Calculated properties

TlOs2Sc3 in No. 164 / r2SCAN / ΔH_f: -0.36 eV per atom
CdVO3Cl in Pnma / HSE06 / ΔH_f: -1.94 eV per atom